Neutral interstitial oxygen (O_{i}) in B1 gallium(III) nitride (32-atom cell, Ga-rich) was studied in GGA-PBE, where its formation energy E_f equals 0.82 eV. Within GGA-PBE, a neutral N interstitial in ZrTiInC in P-6m2 (32-atom cell, from the pure elements) (remark: doubtful: it includes the strain energy of another functional's geometry) is found to have a formation energy E_f of -0.07 eV. Within MACE-MPA-0 (machine-learned potential), a neutral vacancy on the germanium sublattice (V_{Ge}) (site 2 of 2) in HfGe2SiO8 in P2 (24-atom cell, from the pure elements) is found to have a formation energy E_f of 9.82 eV. Within GGA-PBE, a neutral zirconium-on-aluminum antisite defect (Zr_{Al}) (next to 8 Al, 2 W and 2 Zr) in ZrWAl6 in C2/m (under +1% of biaxial strain in the (001) plane ({101} on the underlying tetragonal axes), 24-atom cell, from the pure elements) (remark: doubtful: it includes the strain energy of another functional's geometry) is found to have a formation energy E_f of 0.30 eV. A neutral vacancy on the molybdenum sublattice (V_{Mo}) in Ti2NbMoN4 in P-3m1 (32-atom cell, from the pure elements) was studied in GGA-PBEsol, where its formation energy E_f equals 3.06 eV. A neutral titanium-on-aluminum antisite defect (Ti_{Al}) in Ti2CuAl in P4/mmm (32-atom cell, from the pure elements) was studied in GGA-PBEsol, where its formation energy E_f equals 1.22 eV. Within LDA, a neutral vacancy on the zirconium sublattice (V_{Zr}) in Zr2AlC MAX phase (32-atom cell, from the pure elements) is found to have a formation energy E_f of 5.96 eV. Within r²SCAN, neutral interstitial nitrogen (N_{i}) in Ba5Si3 in P4/ncc (32-atom cell, Si-rich) is found to have a formation energy E_f of -1.16 eV. Within SevenNet-l3i5 (machine-learned potential), a neutral native tungsten interstitial (W_{i}) in WMoSTe3 in P3m1 (24-atom cell, from the pure elements) (remark: doubtful: it includes the strain energy of another functional's geometry) is found to have a formation energy E_f of 3.11 eV. A neutral cesium-on-rubidium antisite defect (Cs_{Rb}) in Cs3RbCl4 in Cmmm (32-atom cell, from the pure elements) was studied in MACE-MPA-0 (machine-learned potential), where its formation energy E_f equals -0.07 eV. A neutral titanium-on-hafnium antisite defect (Ti_{Hf}) (site 2 of 2) in Hf2Ti2NbN5 in Cm (30-atom cell, from the pure elements) was studied in PET-MAD-S 1.6 (machine-learned potential), where its formation energy E_f equals -0.12 eV. A neutral vacancy on the germanium sublattice (V_{Ge}) (site 1 of 3) in GeSi3 in P3m1 (48-atom cell, Si-rich) was studied in GGA-PBEsol (remark: doubtful), where its formation energy E_f equals 3.24 eV.